r2SCAN+rVV10 predicts that a surface O atom (bonded to 2 Hf, and to B of the adsorbate; 0.1 Å below the adsorbate-free surface's top heavy atom) beside intact adsorbed BCl3 on hydroxylated monoclinic HfO2(001), with 7.6 bridging OH per nm² (coverage 0.95 per nm²) has a bond distance R(O–Hf) of 2.17 Å and a length of the O-B bond to the adsorbed species of 1.41 Å.